Task: estimate the MACE-MPA-0 (machine-learned potential) result for Sc₃AuO₆ (scandium gold oxide) (P1̄).
Answer: shear modulus (Hill average) 61.22 GPa, Young's modulus (Hill average) 159.6 GPa, Poisson's ratio (Hill average) 0.304, longitudinal speed of sound in a polycrystal 6.027 km/s, transverse speed of sound in a polycrystal 3.200 km/s and elastic Debye temperature 466.6 K

Task: estimate the DFT-HSE06 result for PtAl4 (R-3m) (on the lattice of NiAl4).
Answer: computed band gap 0.0 eV

Task: estimate the DFT-PBEsol result for intermetallic VNiPt₂ (P4/mmm).
Answer: density of states within about 0.2 eV of the Fermi level 1.004 states/eV per atom, mean Fermi velocity 2.388 10⁵ m/s, spin polarisation near the Fermi level 81.54 %, shear modulus (Hill average) 123.0 GPa, Young's modulus (Hill average) 318.6 GPa and elastic constant C11 381.3 GPa

Q: What does r2SCAN+D3(BJ)-ATM give for intermetallic Ba₄Pt (Pm3̄m)?
A: The energy of formation is -0.4 eV per atom.

Q: What does RS-DDH give for LiIn₂SbTe₂ (I4̄m2) (+0.75% (110) biaxial strain)?
A: The computed band gap is 1.1 eV.

Q: What does DFT-r2SCAN give for Ga₂AlAsBi₂ (P3m1) (remark: without LO-TO splitting)?
A: The top optical phonon is 343 cm⁻¹.

Task: estimate the PBEsol+D3 result for Ba₂La₄S₇O (R3m) (remark: doubtful: it includes the strain energy of another functional's geometry).
Answer: energy of mixing from BaLa2O4 and BaLa2S4 in the Fd-3m structure 20.60 meV/atom

Q: What does r2SCAN+D3(BJ) give for 1T-platinum diselenide (shear strain of +1.5% between the [112̄0] and [0001] directions)?
A: The density of states within about 0.2 eV of the Fermi level is 0.141 states/eV per atom, the energy relative to the unstrained cell is 0.402 meV/atom and the shear stress is 0.408 GPa.

Task: estimate the DFT-PBEsol result for Y₂C₃N₆ (C2/m).
Answer: volume 12 Å³ per atom

Q: What does PET-MAD-S 1.6 (machine-learned potential) give for C15 TaV₂ (Fd3̄m) (-0.8% (111) biaxial strain) (remark: without LO-TO splitting)?
A: The top optical phonon is 330 cm⁻¹.

Q: What does DFT-HSE06 give for MgNi3S4 (P-43m)?
A: The computed band gap is 0.0 eV.

Q: What does DFT-PBEsol give for ZrBiSe (zirconium bismuth selenide) (Immm)?
A: The lowest optical phonon at the zone centre (negative if imaginary) is 38.82 cm⁻¹.

Task: estimate the PBEsol+D3 result for Hg₂ZnSeTe₂ (I4̄m2).
Answer: lowest optical phonon at the zone centre (negative if imaginary) 17.94 cm⁻¹

Q: What does PBEsol+D3(BJ) give for CsRb3TeHI (Imm2)?
A: The energy of formation is -1.0 eV per atom.

Q: What does r2SCAN+D4 give for AgAlO2 (Pna21) (+4.5% uniaxial strain along [001])?
A: The mean electronic relative permittivity is 3.932 and the long-wavelength refractive index (mean over directions) is 1.983.

Task: estimate the DFT-HSE06 result for In4GaP4As (Imm2).
Answer: computed band gap 1.2 eV